DFT results

gaseous AsO2(OH) (name: hydroxodioxoarsenic) was studied in ωB97X-D3(BJ), where its minimum center–ligand bond length r(As–O) equals 1.595 Å, its maximum centre-to-ligand As–O distance equals 1.728 Å, its smallest O–As–O bond angle equals 112 degrees and its maximum bond angle θ(O-As-O) equals 136 degrees.
gaseous As(OH)3⁻ (doublet, in loosely held pieces, anion of: trihydroxyarsine) was studied in ωB97X-D3(BJ), where its distance between the closest pair of arsenic and oxygen atoms equals 1.691 Å.
gaseous As(OH)2⁺ (singlet, cation of: dihydroxoarsenic) was studied in ωB97X-D3(BJ), where its minimum center–ligand bond length r(As–O) equals 1.683 Å, its maximum centre-to-ligand As–O distance equals 1.702 Å and its angle subtended at As by two O atoms equals 98 degrees.